Calculated properties

Al-terminated RuAl(100) slab with adsorbed cyclo[C(CHCH)CHCHCHCH] by optB88-vdW//rev-vdW-DF2 (remark: the same calculation in rev-vdW-DF2 missed its lab check) -> formation energy (against CH4(g) and H2(g)) 7.06 eV
Mo(CH2CHCH2)3(CH2CHCH)_ads on molybdenum (110) by optB88-vdW//rev-vdW-DF2 (remark: the same calculation in rev-vdW-DF2 missed its lab check) -> formation energy (against Mo(s), CH4(g) and H2(g)) 7.65 eV
CH adsorbed on Si-terminated NiSi2(111) by rev-vdW-DF2 (remark: this method missed its lab check) -> formation energy (against CH4(g) and H2(g)) 1.87 eV
O interstitial in amorphous In-Ga-Zn-O (In:Ga:Zn = 4:1:1), at a site where it rests at charge 0 as a peroxide ion, with O bonded to Ga at 1.89 Å, In at 2.26 Å, and O bonded to Zn at 1.98 Å, In at 2.21 Å, Ga at 2.21 Å, Fermi level at the conduction band minimum, against ½O2 by DD-PBE0 (remark: a learned potential made the glass; not checked against measurements, and a related check on crystals missed; one site in one model; includes a lasting rearrangement of the glass) -> formation energy (charge -2) -1.56 eV
WF* on Si-terminated t-WSi2(112) by RPBE//rev-vdW-DF2 (remark: the same calculation in rev-vdW-DF2 missed its lab check) -> formation energy (against W(s), HF(g) and H2(g)) -0.83 eV
interstitial F in amorphous InGaZnO4 of low density (4.75 g/cm³), at a site where it rests at charge -1 as a fluoride ion, with F bonded to Zn at 2.19 Å, In at 2.22 Å, Zn at 2.37 Å, Fermi level at the conduction band minimum, against ½F2 by HISS (remark: a learned potential made the glass; not checked against measurements; one site in one model) -> formation energy (charge -1) -3.88 eV
oxygen vacancy near the a-Al2O3/a-InGaZnO4 interface, a-InGaZnO4 side, 1.6 Å from interface 2, local coordination 2 In + 2 Zn, Fermi level at the valence band maximum of a-InGaZnO4, O2 molecule reference by HISS (remark: one site in one model; includes a wider rearrangement of the stack; not checked against measurements) -> formation energy (charge +1) 1.19 eV
Ta((CH3)3CN)(N(CH3)2)3(NH3) adsorbed on N-terminated ε-TaN(10-11) by RPBE//rev-vdW-DF2 (remark: the same calculation in rev-vdW-DF2 missed its lab check) -> formation energy (against Ta(s), CH4(g), NH3(g) and H2(g)) 9.44 eV